DFT results

Task: estimate the ωB97M-V//ωB97X-D3(BJ) result for the gas-phase dissociative electron attachment e⁻ + MoCl5(NiPr2) → MoCl4(NiPr2)⁻ + Cl (remark: not checked against measurements; far from the other functionals; spin-contaminated).
Answer: reaction threshold energy from thermochemistry at 0 K -2.59 eV

Q: What does optB88-vdW//rev-vdW-DF2 give for Rh(acac)(cod) adsorbed on Rh(111) precovered with 15.9 Zn per nm² (1.57 nm² cell, acac: acetylacetonate, cod: 1,5-cyclooctadiene) (remark: the same calculation in rev-vdW-DF2 missed its lab check on clean surfaces)?
A: The adsorption energy E_ads (negative = bound) is -1.08 eV.

Q: What does rev-vdW-DF2 give for atomic N adsorbed on bare IrO2(110) (coverage 0.83 per nm²) (remark: the same calculation in r2SCAN+rVV10 missed its lab check; the thin slab distorts; at best metastable, as a reacted form is lower in r2SCAN+rVV10; a bond of the surface opens)?
A: The adsorption energy (negative if bound) is -3.99 eV and the E(adsorbate/surface) − E(surface) − ½E(N₂) is 1.17 eV.

Task: estimate the DFT-r2SCAN result for an O atom (bonded to 3 In and 1 Ga; 3.90 Å from the defect) at an O vacancy holding two H (charge +2; as one H on metal and a hydroxyl; the missing O was bonded to 3 Ga; nearest metals Ga at 2.0 Å, Ga at 2.1 Å, Ga at 2.3 Å, Ga at 2.8 Å and Ga at 3.1 Å) in amorphous In-Ga oxide (In:Ga = 1:2) (remark: such values missed their lab check; a learned potential made the glass).
Answer: ¹⁷O quadrupole coupling constant (C_Q) 1.43 MHz and quadrupole asymmetry parameter η 0.67

Task: estimate the r²SCAN ΔSCF on HSE06 geometries result for a Ge atom (bonded to 3 Si at 2.41 to 2.56 Å; 2.1 Å from the defect's centre; 0.7 Å into the Si0.5Ge0.5 from the interface) at a Si vacancy (charge 0; 2.1 Å into the Si0.5Ge0.5 from the interface) in a stack of pseudomorphic Si0.5Ge0.5 on Si(001) (remark: atoms' shifts narrowly missed their lab check; one small model of the interface).
Answer: Ge 2p binding energy shift referenced to the average in the interior of defect-free Si₀.₅Ge₀.₅ -0.23 eV

Task: estimate the harmonic transition-state theory on r²SCAN+rVV10//rev-vdW-DF2 result for SiC(ads) → C(ads) + Si(ads) on CoAl(110) with Al/Co termination (remark: the same calculation in rev-vdW-DF2 missed its lab check on barriers; the slab's lower magnetic state isn't used).
Answer: log10(k_rev/s⁻¹) at 300 °C, per site at unit coverages 1.9

Task: estimate the rev-vdW-DF2 result for the reaction PH* → H* + P* on Si-terminated Mo5Si3(110) (remark: this method missed its lab check; the barrier may be too low, as DFT didn't follow the whole path).
Answer: activation energy from the adsorbed reactant 0.17 eV

Task: estimate the DFT-PBEsol result for a single Ir atom adsorbed at an A-type, square-microfaceted step of Re(0001) (remark: the same calculation in r2SCAN+rVV10 missed its lab check on barriers).
Answer: terrace migration energy for hopping, upper terrace 0.689 eV, diffusion barrier for hopping along the lower step edge 1.402 eV, barrier for adatom descent by rolling over the step edge, from the upper-edge site 1.052 eV, Ehrlich-Schwoebel (ES) barrier, hopping mechanism, as descent saddle minus terrace saddle 0.148 eV, activation energy for step descent via the exchange mechanism, starting at the upper edge 0.696 eV and ES barrier for descent by exchange, E_saddle(step) − E_saddle(terrace) -0.208 eV